DFT results

chalcopyrite CuAlSe2 / the study of doping limits (r2SCAN+rVV10, against HSE06's band edges) / n-type doping limit below the conduction band minimum 1.23 eV / E_F − E_V at the p-type doping limit -0.33 eV
rock-salt BaTe (Fm-3m, cubic) / the study of doping limits (r2SCAN+rVV10, against HSE06's band edges) / n-type doping limit below the conduction band minimum -1.39 eV / E_F − E_V at the p-type doping limit -0.41 eV
rhombohedral Ca6N2Te3 (R-3c, rhombohedral) / the study of doping limits (r2SCAN+rVV10, against HSE06's band edges) / n-type doping limit below the conduction band minimum 0.04 eV / E_F − E_V at the p-type doping limit 0.28 eV
wurtzite BeO (P6_3mc, hexagonal) / the study of doping limits (r2SCAN, against HSE06's band edges) / n-type doping limit below the conduction band minimum 2.47 eV / E_F − E_V at the p-type doping limit 0.71 eV
smirnite (Bi2O2(TeO3)) / the study of doping limits (r2SCAN+rVV10, against HSE06's band edges) / n-type doping limit below the conduction band minimum 0.79 eV / E_F − E_V at the p-type doping limit 1.42 eV
triclinic copper molybdenum oxide Cu4Mo5O17 (P-1, triclinic) / the study of doping limits (r2SCAN, against HSE06's band edges) / n-type doping limit below the conduction band minimum 0.692 eV
Hg4SeS3 (Pmn21) / the study of doping limits (r2SCAN, against HSE06's band edges) / n-type doping limit below the conduction band minimum -1.085 eV / E_F − E_V at the p-type doping limit 0.12 eV
full-Heusler Fe2TiSi / the study of doping limits (r2SCAN, against HSE06's band edges) / n-type doping limit below the conduction band minimum 0.738 eV / E_F − E_V at the p-type doping limit -0.20 eV
rhombohedral BaAl2O(BO3)2 (R32, rhombohedral) / the study of doping limits (r2SCAN, against HSE06's band edges) / n-type doping limit below the conduction band minimum 0.72 eV / E_F − E_V at the p-type doping limit 1.85 eV / min(n-type doping limit below CBM, p-type doping limit above VBM) 0.72 eV
tetragonal cesium calcium hydride Cs4Ca3H10 (I4/mmm, tetragonal) / the study of doping limits (r2SCAN, against HSE06's band edges) / n-type doping limit below the conduction band minimum -0.26 eV / E_F − E_V at the p-type doping limit 2.36 eV
AuInSe2 (R-3m) / the study of doping limits (r2SCAN+rVV10, against HSE06's band edges) / n-type doping limit below the conduction band minimum 0.06 eV
monoclinic Mg2Te3O8 (C2/c, monoclinic) / the study of doping limits (r2SCAN, against HSE06's band edges) / n-type doping limit below the conduction band minimum 1.28 eV / E_F − E_V at the p-type doping limit 1.06 eV